Simulation summary

compound	symmetry	system	functional	remark	result
lithium aluminum disulfide (LiAlS₂)	P3m1	(112̄0) facet, 11.3 Å thick film	DFT-r2SCAN	-	ionization potential 6.34 eV
Al2 Ga2 Ge1 O8	C2/m	(0 0 1) facet, 15.2 Å thick film	DFT-PBE	-	calculated smallest direct gap 1.431 eV
molybdenum ditelluride (MoTe₂)	-	tungsten-for-molybdenum substitution in a sheet, 1 out of 12	DFT-PBEsol	-	ionization potential 4.93 eV
Fe2 Mn1	Fmmm	(0 0 1) facet, 5.9 Å thick film	DFT-PBE	doubtful: it includes the strain energy of another functional's geometry	surface energy 2.90 J/m2